Calculated properties

According to BEEF-vdW on rev-vdW-DF2 geometries, an ordered monolayer of the thiol C11H25NS (R-SH → RS* + ½ H2, R = 11-aminoundecyl) on bare (111)-oriented nickel surface (packing density 5.5 molecules/nm², 2 per supercell) (remark: not checked against measurements; uncertain by about 0.2 μB) has a change in the ferromagnetic slab's spin moment on coating of -0.3 μB per molecule.